At the ωB97X-D3(BJ) level, the transition state of the gas-phase ligand exchange Ir(EtCp)(CO)2 + Al(CH3)3 → Ir(CH3)(CO)2 + Al(EtCp)(CH3)2 (step 1 of 2 on the singlet surface) shows a d(Ir–C) for the bond broken by the reaction of 2.22 Å, a MBO of the Ir–C bond that breaks in the reaction of 1.27, a d(Al–C) for the bond broken by the reaction of 2.00 Å, a MBO of the Al–C bond that breaks in the reaction of 0.93, an Ir–C distance (bond formed in the reaction) of 2.80 Å and a MBO of the Ir–C bond that forms in the reaction of 0.15.